DFT (r2SCAN) gives RbLi3BeO3 in Cmmm a total magnetic moment per atom of 0.00 Bohr magnetons per atom.
DFT-PBE predicts that B3LuO6 in P21 has a total magnetic moment per atom of 0.00 Bohr magnetons per atom.
DFT-PBE gives bismuthyl fluoride in I4/m a total magnetic moment per atom of 0.00 Bohr magnetons per atom.
r²SCAN+D4 predicts that sulfur(II) fluoride in C2 has a total magnetic moment per atom of 0.00 Bohr magnetons per atom.
DFT (r2SCAN) gives CaLi2S4Sn in I-42m a total magnetic moment per atom of 0.00 Bohr magnetons per atom.
DFT (r2SCAN) predicts that ZrBi in P63/mmc has a total magnetic moment per atom of 0.00 Bohr magnetons per atom.
DFT (r2SCAN) predicts that tetragonal yttrium oxide chloride in P4/nmm has a total magnetic moment per atom of 0.00 Bohr magnetons per atom.
r²SCAN+rVV10 gives antimony telluride iodide in P3m1 a total magnetic moment per atom of 0.00 Bohr magnetons per atom.
DFT (r2SCAN) gives Fe2N2O7Sr8 in C2/m a total magnetic moment per atom of 0.00 Bohr magnetons per atom.
DFT (r2SCAN) gives Ga2Mn6ScSn4 in P6/mmm (remark: the magnetic order is undecided) a total magnetic moment per atom of 1.60 Bohr magnetons per atom.
DFT-PBEsol predicts that Hf3Zr3N in P31m has a total magnetic moment per atom of 0.00 Bohr magnetons per atom.
DFT (r2SCAN) gives GaMgY in P-62m a total magnetic moment per atom of 0.00 Bohr magnetons per atom.